We ran r2SCAN+rVV10 on Mn substituting for Zr in Zr3Ti3Sn2Si in P-62m (1 in 9) (remark: doubtful: it includes the strain energy of another functional's geometry) and found that its substitution energy is 1.78 eV.

When the (0 1 0) surface of AuCa2Ge2 in No. 12 (6.6 Å film) is calculated with r2SCAN, the mean distance to the nearest neighbour is 2.712 Å, the distance between the film's outermost nuclei is 4.736 Å and the shortest distance between two atoms is 2.393 Å.